Simulation summary

At the RPBE level, the (001) surface plane of cubic ZrOS [P2₁3] (8.5 Å thick layer) shows an IP of 4.8 eV. According to WC, a two-dimensional crystal of monoclinic magnesium cadmium chloride MgCdCl₄ [C2/m] (2L) has an EA of 3.9 eV. According to DFT-PBEsol, the (001) surface plane of tetragonal WSi₂ [I4/mmm] (3.9 Å thick layer) has an average nearest-neighbor distance ⟨d_NN⟩ of 2.520 Å, a z_max − z_min of the slab's atomic positions of 2.487 Å and a separation of the closest pair of atoms of 2.487 Å. At the DFT-PBE level, the (101) surface plane of tetragonal ZnZr₂ intermetallic [I4/mmm] (9.5 Å thick layer) shows a workfunction of 3.3 eV. According to DFT-PBEsol, NiCu [C2/m] has a mean atomic volume of 11 Å³/atom. At the PW91 level, a slab model of the (100) surface of Ba₄Sr intermetallic (roughly 11 Å in thickness, corresponding to a {210} face of the cubic parent) shows a D(E) averaged from about 0.2 eV below to about 0.2 eV above E_F of 1.348 states/eV per atom. At the DFT-PBEsol level, orthorhombic RbKBaSr₅ intermetallic [Amm2] shows a D(E) averaged from about 0.4 eV below to about 0.4 eV above E_F of 1.244 states/eV per atom and an E_mix (ref. RbKBa₆ and RbKSr₆, both P6̄m2) of 1.255 meV per atom. At the DFT-PBE level, the (11-20) surface of Co3Ge2 [P-6m2] (7.7 Å film) shows a D(E) averaged from about 0.2 eV below to about 0.2 eV above E_F of 1.019 states/eV per atom, a spin polarisation near the Fermi level of -34.22 % and a maximum atom-resolved spin moment of 0.965 μ_B. According to DFT-PBE, the (112̄0) surface plane of trigonal gallium vanadium carbide GaVC₂ [P3m1] (5.1 Å thick layer) (remark: doubtful: it includes the strain energy of another functional's geometry) has a surface energy of 1.3 J/m^2. According to SevenNet-0 (machine-learned potential), NaLi3H8O4Cl4 [C2/m] has a mean atomic volume of 12 Å³/atom. At the PET-OMAD-S (machine-learned potential) level, CuInSSe [R3m] shows an incompressibility of 58 GPa. According to DFT-PBE, the (110) surface plane of tetragonal Fe₂CoPd intermetallic [P4/mmm] (5.8 Å thick layer) has a D(E) averaged from about 0.2 eV below to about 0.2 eV above E_F of 0.694 states/eV per atom and a maximum atom-resolved spin moment of 2.997 μ_B.